First-principles data

GGA-PBEsol run on ZnIn3SbTe4 in P1, using the ZnIn3AsTe4 cell parameters finished: lowest optical phonon frequency at Γ (imaginary shown as negative) = 51.01 cm⁻¹